DFT results

When In3O (space group P-3m1) is calculated with PBEsol with the coupling to phonons, the linear specific heat coefficient is 7.47 mJ/(mol K²). When Mg3B5C (space group P-6m2) is calculated with PBEsol with the coupling to phonons, the linear specific heat coefficient is 5.21 mJ/(mol K²). We ran PBEsol with the coupling to phonons on Mo2Tc (space group P-3m1) and found that its linear specific heat coefficient is 20.79 mJ/(mol K²). When Y2Co3Al9 (space group Cmcm) is calculated with PBEsol with the coupling to phonons, the linear specific heat coefficient is 19.17 mJ/(mol K²). When Li3BO (space group R-3m) is calculated with PBEsol with the coupling to phonons, the linear specific heat coefficient is 1.05 mJ/(mol K²). We ran PBEsol with the coupling to phonons on Ti5ON4 (space group R-3m) and found that its linear specific heat coefficient is 23.38 mJ/(mol K²). When NiAlSi (space group F-43m) is calculated with PBEsol with the coupling to phonons, the linear specific heat coefficient is 3.23 mJ/(mol K²). We ran PBEsol with the coupling to phonons on RhGa5 (space group I4/mcm) and found that its linear specific heat coefficient is 8.62 mJ/(mol K²).